DFT results

[rev-vdW-DF2] splitting of surface-bound SiH2I2 into surface-bound SiHI2 and H on the Ni/Si-terminated (111) face of NiSi already carrying 2.6 adsorbed silicon atoms per square nanometer, cell cross-section 1.16 nm^2 (remark: DFT didn't follow the whole path): breaking Si-H bond distance at the TS = 1.56 angstrom, TS imaginary mode frequency with a frozen slab (absolute value) = 40 cm⁻¹, net adsorbate charge at the transition state from Bader analysis = -0.08 e, ZPVE correction to the forward barrier height = -0.04 eV
[PBEsol] AlN with dual cation substitution by Zn (4.17%) and Ta (2.08%) in the layered-hexagonal (h-BN-type) phase, layers held planar, zero pressure, one Al45Zn2TaN48 SQS (remark: not checked against measurements): relative energy (wurtzite phase = 0) = 176.1 meV per formula unit
[optB88-vdW on rev-vdW-DF2 geometries] bare Cu(100), ordered monolayer of the carboxylic acid C12H24O2 (R-COOH → RCOO* + ½ H2, R = undecyl), 3.94 molecules per nm², 1 per cell (remark: not checked against measurements; noisy by about 0.05 eV): work function of the bare surface = 4.84 eV
[r2SCAN] amorphous indium zinc oxide with an atomic In:Zn ratio of 1:5, Zn atom (bonded to 4 O at 1.95 to 2.06 Å), defect-free, melt-quenched sample 2 (remark: such values missed their lab check; a learned potential made the glass): C_Q(⁶⁷Zn) = 9.0 MHz, electric field gradient asymmetry parameter = 0.62
[B2GP-PLYP-D3(BJ)//ωB97X-D3(BJ)] gas-phase electron-impact dissociative ionization Ni(CO)3(N2) + e⁻ → CO⁺ + Ni(CO)2(N2) + 2e⁻ (remark: not checked against measurements): thermodynamic threshold energy at 0 K = 15.54 eV
[B2GP-PLYP-D3(BJ)//ωB97X-D3(BJ)] gas-phase electron-impact dissociative ionization Fe(CO) + e⁻ → Fe⁺ + CO + 2e⁻ (remark: not checked against measurements; a ground state's spin is unsure; the neutral has a lower form): thermodynamic threshold energy at 0 K = 8.11 eV
[binary-encounter-Bethe (BEB) theory on Hartree-Fock orbitals with an ωB97M-V threshold] gaseous SiH2ClBr, name: bromochlorosilane (remark: not checked against measurements): maximum total electron-impact ionization cross section = 10.7 Å², position of the maximum in the electron ionisation cross-section = 65 eV
[HSE06-D3(BJ)//r2SCAN+rVV10] hydroxylated α-Al2O3(0001) with 15.3 bridging OH/nm², reaction O-H* + Hf(MeCp)2Me(OMe) → O-Hf(MeCp)2(OMe)* + CH4 (first ligand exchange), periodic surface cell, 1.37 nm² (remark: not checked against measurements): adsorption energy of the reactant before it reacts (negative values mean binding) = -1.12 eV, energy of reaction between isolated reactants and isolated products = -1.32 eV, reaction energy for the lowest-energy site found, between separated reactants and separated products = -2.16 eV, energy of the adsorbed products relative to the separated reactants, before desorption = -1.58 eV, desorption energy E_des (gaseous product) = 0.26 eV